DFT results

MgCrBr6 in R-3 by DFT-HSE06 -> density of states N(E) averaged over approximately EF ± 0.2 eV 0.430 states/eV per atom, degree of spin polarisation around EF 98.26 %, elastic modulus C11 44.64 GPa, elastic modulus C12 18.87 GPa, elastic modulus C13 18.90 GPa, elastic modulus C33 56.38 GPa
YPdCu4 in R3m by DFT-r2SCAN (remark: doubtful: the average over energy may be far from the value at the Fermi level itself, and can even change the other way) -> density of states N(E) averaged over approximately EF ± 0.2 eV 0.526 states/eV per atom
Li5Ga4 in P-3m1 by DFT-HSE06 -> density of states N(E) averaged over approximately EF ± 0.2 eV 0.116 states/eV per atom
Ti4N5 in I4/m by MS-B86bl -> density of states N(E) averaged over approximately EF ± 0.2 eV 0.220 states/eV per atom
WTaGeSi3 in Amm2 by DFT-r2SCAN -> density of states N(E) averaged over approximately EF ± 0.2 eV 0.229 states/eV per atom, isotropically averaged Drude plasma energy 4.418 eV, mean ρ0 × λ over crystal directions 17.68 10⁻¹⁶ Ω m²
Ti2CSi in P6_3/mmc, +1.5% (0001) biaxial strain by mBEEF (remark: doubtful) -> density of states N(E) averaged over approximately EF ± 0.2 eV 0.377 states/eV per atom
YCuSn in P6_3mc, cell parameters taken from YAuSn by DFT-r2SCAN -> density of states N(E) averaged over approximately EF ± 0.2 eV 0.134 states/eV per atom
ZrPd2Cd in Fm-3m by DFT-PBEsol -> density of states N(E) averaged over approximately EF ± 0.2 eV 0.643 states/eV per atom, Fermi-surface average of vF 5.018 10⁵ m/s, G_Hill 35.84 GPa, Young's modulus (Voigt–Reuss–Hill average) 99.77 GPa, elastic modulus C11 172.1 GPa, elastic modulus C12 144.7 GPa
Nb2Ta2GeSi in P4mm by optB86b-vdW -> density of states N(E) averaged over approximately EF ± 0.2 eV 0.546 states/eV per atom
TiCoCuAl in Pmm2 by DFT-PBEsol -> density of states N(E) averaged over approximately EF ± 0.2 eV 0.734 states/eV per atom, Fermi-surface average of vF 3.195 10⁵ m/s, isotropically averaged Drude plasma energy 4.207 eV, mean ρ0 × λ over crystal directions 9.748 10⁻¹⁶ Ω m²
TaNbPt2 in C2/m, +2.4% (001) biaxial strain by r2SCAN+SOC -> density of states N(E) averaged over approximately EF ± 0.2 eV 0.820 states/eV per atom, strain energy Es 26.34 meV per atom, mean in-plane stress σ∥ (positive = tensile) 10.31 GPa
ZrAgAl in P-6m2, +0.75% uniaxial deformation along [0001] by DFT-r2SCAN -> density of states N(E) averaged over approximately EF ± 0.2 eV 0.568 states/eV per atom, Fermi-surface average of vF 4.171 10⁵ m/s, strain energy Es 0.234 meV per atom, stress along the uniaxial loading direction (positive for tension) 0.762 GPa